Calculated properties

- Mo3Si (Pm-3n), on the lattice of Cr3Si: PBE density of states within about 0.2 eV of the Fermi level 0.395 states/eV per atom
- Zr2Nb3N5 (P-6m2), on the lattice of Ti2Nb3N5: LDA density of states within about 0.2 eV of the Fermi level 0.304 states/eV per atom